Calculated properties

monoclinic AuAs₂Te (No. 10) by r2SCAN meta-GGA → ε″ (interband, 0.5 eV) 78, ε″ (interband, 0.75 eV) 56, ε″ (interband, 1 eV) 41, ε″ (interband, 1.25 eV) 36, ε″ (interband, 1.5 eV) 29, ε″ (interband, 2 eV) 15
orthorhombic Mg-Ag-Ga compound Mg₄AgGa₃ (No. 51) by r2SCAN meta-GGA → ε″ (interband, 3 eV) 12, ε″ (interband, 5 eV) 1.9
tetragonal Au-Be compound Au₂Be (No. 139) by r2SCAN meta-GGA → ε″ (interband, 3 eV) 5.3, ε″ (interband, 5 eV) 6.2
orthorhombic W-Ni-Ir compound WNiIr (No. 44) by r2SCAN meta-GGA → ε″ (interband, 0.5 eV) 31, ε″ (interband, 0.75 eV) 37, ε″ (interband, 1 eV) 45, ε″ (interband, 1.25 eV) 37, ε″ (interband, 1.5 eV) 31, ε″ (interband, 2 eV) 35
orthorhombic Ca-Cu-Zn compound CaCuZn (No. 51) by r2SCAN meta-GGA → ε″ (interband, 3 eV) 5.8, ε″ (interband, 5 eV) 3.8
orthorhombic yttrium bismuth fluoride (YBi₂F₁₁) (No. 72) by r2SCAN meta-GGA → ε″ (interband, 0.5 eV) 16, ε″ (interband, 0.75 eV) 12, ε″ (interband, 1 eV) 6.8, ε″ (interband, 1.25 eV) 1.0, ε″ (interband, 1.5 eV) 0.23, ε″ (interband, 2 eV) 0.04
tetragonal La-Cu-Ga compound LaCu₂Ga₂ (No. 129) by r2SCAN meta-GGA → ε″ (interband, 0.5 eV) 71, ε″ (interband, 0.75 eV) 41, ε″ (interband, 1 eV) 30, ε″ (interband, 1.25 eV) 24, ε″ (interband, 1.5 eV) 18, ε″ (interband, 2 eV) 12
rhombohedral strontium cobalt silicide (SrCo₂Si) (No. 166) by r2SCAN meta-GGA → ε″ (interband, 3 eV) 9.2, ε″ (interband, 5 eV) 4.4
tetragonal Ta-Ru-Sn compound Ta₄Ru₅Sn (No. 123) by r2SCAN meta-GGA → ε″ (interband, 3 eV) 26, ε″ (interband, 5 eV) 14
tetragonal tantalum niobium oxide (TaNb₂O₆) (No. 136) by r2SCAN meta-GGA → ε″ (interband, 0.5 eV) 29, ε″ (interband, 0.75 eV) 7.6, ε″ (interband, 1 eV) 1.9, ε″ (interband, 1.25 eV) 2.4, ε″ (interband, 1.5 eV) 3.7, ε″ (interband, 2 eV) 8.6
tetragonal Sr-Ga-Sn compound SrGa₂Sn₂ (No. 139) by r2SCAN meta-GGA → ε″ (interband, 3 eV) 19, ε″ (interband, 5 eV) 4.3
tetragonal Sc-Zr-In compound Sc₅ZrIn₄ (No. 123) by r2SCAN meta-GGA → ε″ (interband, 0.5 eV) 56, ε″ (interband, 0.75 eV) 40, ε″ (interband, 1 eV) 28, ε″ (interband, 1.25 eV) 21, ε″ (interband, 1.5 eV) 18, ε″ (interband, 2 eV) 16
monoclinic Sc₆CO₃N₂ (No. 12) by r2SCAN meta-GGA → ε″ (interband, 0.5 eV) 1.3, ε″ (interband, 0.75 eV) 0.39, ε″ (interband, 1 eV) 0.24, ε″ (interband, 1.25 eV) 0.19, ε″ (interband, 1.5 eV) 0.46, ε″ (interband, 2 eV) 0.63
orthorhombic Ir-In compound Ir₂In₃ (No. 71) by r2SCAN meta-GGA → ε″ (interband, 3 eV) 8.2, ε″ (interband, 5 eV) 15
monoclinic Pr-Co-Al compound Pr₂Co₂Al (No. 15) by r2SCAN meta-GGA → ε″ (interband, 3 eV) 13, ε″ (interband, 5 eV) 6.5
rhombohedral silver bismuth indium sulfide (Ag₄Bi₃InS₈) (No. 166) by r2SCAN meta-GGA → ε″ (interband, 0.5 eV) 0.03, ε″ (interband, 0.75 eV) 0.15, ε″ (interband, 1 eV) 0.17, ε″ (interband, 1.25 eV) 0.09, ε″ (interband, 1.5 eV) 0.12, ε″ (interband, 2 eV) 7.4
orthorhombic Mg-Pd-Al compound Mg₂Pd₅Al (No. 55) by r2SCAN meta-GGA → ε″ (interband, 0.5 eV) 35, ε″ (interband, 0.75 eV) 31, ε″ (interband, 1 eV) 43, ε″ (interband, 1.25 eV) 45, ε″ (interband, 1.5 eV) 38, ε″ (interband, 2 eV) 17
hexagonal neodymium rhodium boride (NdRh₃B₂) (No. 191) by r2SCAN meta-GGA → ε″ (interband, 0.5 eV) 30, ε″ (interband, 0.75 eV) 35, ε″ (interband, 1 eV) 28, ε″ (interband, 1.25 eV) 30, ε″ (interband, 1.5 eV) 29, ε″ (interband, 2 eV) 16
BaRh3Si2 (P6/mmm) by r2SCAN meta-GGA → ε″ (interband, 3 eV) 8.4, ε″ (interband, 5 eV) 5.9
monoclinic Au-Zn-In compound Au₃Zn₂In₂ (No. 12) by r2SCAN meta-GGA → ε″ (interband, 0.5 eV) 83, ε″ (interband, 0.75 eV) 54, ε″ (interband, 1 eV) 43, ε″ (interband, 1.25 eV) 32, ε″ (interband, 1.5 eV) 23, ε″ (interband, 2 eV) 15
orthorhombic titanium iron boride (Ti₃FeB₇) (No. 63) by r2SCAN meta-GGA → ε″ (interband, 0.5 eV) 72, ε″ (interband, 0.75 eV) 38, ε″ (interband, 1 eV) 25, ε″ (interband, 1.25 eV) 24, ε″ (interband, 1.5 eV) 26, ε″ (interband, 2 eV) 21
orthorhombic lanthanum palladium germanide (La₃Pd₅Ge) (No. 74) by r2SCAN meta-GGA → ε″ (interband, 3 eV) 12, ε″ (interband, 5 eV) 8.4
tetragonal Ca-Cu-Zn-Ga compound Ca₂Cu₄Zn₃Ga (No. 115) by r2SCAN meta-GGA → ε″ (interband, 3 eV) 4.6, ε″ (interband, 5 eV) 4.5
tetragonal calcium ruthenium zinc nitride (Ca₂RuZnN) (No. 123) by r2SCAN meta-GGA → ε″ (interband, 0.5 eV) 36, ε″ (interband, 0.75 eV) 25, ε″ (interband, 1 eV) 28, ε″ (interband, 1.25 eV) 27, ε″ (interband, 1.5 eV) 21, ε″ (interband, 2 eV) 13
BaSr3Cu4 (P3m1) by r²SCAN+rVV10 → ε″ (interband, 0.5 eV) 74, ε″ (interband, 0.75 eV) 40, ε″ (interband, 1 eV) 23, ε″ (interband, 1.25 eV) 18, ε″ (interband, 1.5 eV) 17, ε″ (interband, 2 eV) 6.6
tetragonal Sc-Ru-Pd-Al compound ScRuPdAl (No. 99) by r2SCAN meta-GGA → ε″ (interband, 3 eV) 12, ε″ (interband, 5 eV) 12
monoclinic Y-Cu-Zn compound Y₂CuZn₂ (No. 12) by r2SCAN meta-GGA → ε″ (interband, 3 eV) 7.1, ε″ (interband, 5 eV) 4.9
orthorhombic Sc-Mg-Zn compound ScMgZn₃ (No. 63) by r2SCAN meta-GGA → ε″ (interband, 0.5 eV) 86, ε″ (interband, 0.75 eV) 49, ε″ (interband, 1 eV) 45, ε″ (interband, 1.25 eV) 34, ε″ (interband, 1.5 eV) 28, ε″ (interband, 2 eV) 16
monoclinic Mg-Pt-Sn compound Mg₂PtSn₂ (No. 12) by r2SCAN meta-GGA → ε″ (interband, 3 eV) 16, ε″ (interband, 5 eV) 6.1
LaRh2In5 (Immm) by r2SCAN meta-GGA → ε″ (interband, 0.5 eV) 49, ε″ (interband, 0.75 eV) 48, ε″ (interband, 1 eV) 37, ε″ (interband, 1.25 eV) 27, ε″ (interband, 1.5 eV) 23, ε″ (interband, 2 eV) 15
orthorhombic rubidium sodium palladium antimonide (RbNaPdSb₂) (No. 63) by r²SCAN+rVV10 → ε″ (interband, 3 eV) 6.4, ε″ (interband, 5 eV) 3.8
Ca2NiAg (Amm2) by r2SCAN meta-GGA → ε″ (interband, 3 eV) 7.2, ε″ (interband, 5 eV) 1.8